{"formula": "single H trapped at an O vacancy in amorphous In–Hf–O with an In:Hf cation ratio of 5:1", "case": "averaged across sites, EF at the CBM, relative to half the O2 and half the H2 energies", "xc": "hybrid DFT (HSE06)", "remark": "a learned potential made the glass; not checked against measurements; some of its traps are shallow in r2SCAN, and may ionise in a larger cell", "E_form, charge state -1 [eV]": 4.41}
{"formula": "cubic CdTe", "sg": "F-43m, cubic", "case": "Na_i at the Te core of the interstitial Frank partial dislocation, 1/3⟨111⟩ partial dislocation, line along ⟨110⟩, fault in the (111) plane, core configuration of lowest energy found, periodic images of the defect 18.5 Å apart along the line", "xc": "HSE06 on r2SCAN geometries", "remark": "the same calculation in r2SCAN missed its lab check in Si; the clean core has a lower form, which was corrected for; includes the potential of a charged line, which depends on the cell", "Eb to the dislocation (Eb > 0 attractive), EF − E_VBM = 0.33 eV [eV]": 0.92, "Eb to the dislocation (Eb > 0 attractive), EF − E_VBM = 1.44 eV [eV]": 1.79}
{"formula": "aqueous ligand substitution [RuO(OH)4] + C2H5NO2 → [RuO3(C2H5NO2)(H2O)] + H2O", "case": "ligand, in any protonation state: glycinate", "xc": "PBE0-D3(BJ)/SMD//B3LYP-D4 with no outer waters", "remark": "not checked against measurements, and ωB97M-V/SMD's mean absolute error on binding constants is 9.3 log units", "logarithm of the equilibrium constant (log_10 K) at 25 °C": 1.3}
{"formula": "interstitial H near the interface of SiO2 on the polar faces of Al0.25Ga0.75N", "case": "2.6 Å into the Al0.25Ga0.75N from interface 2, the N face, (000-1), of Al0.25Ga0.75N against SiO2, bonded to 1 N at charge +1, bonded to 3 Al at charge -1", "xc": "HISS", "remark": "one site in one model; a metastable level in HSE06; the H stays a proton, with its electrons on the stack's own atoms; the same calculation in HSE06 missed its lab check", "+1/0 CTL relative to the Al0.25Ga0.75N VBM [eV]": 4.34}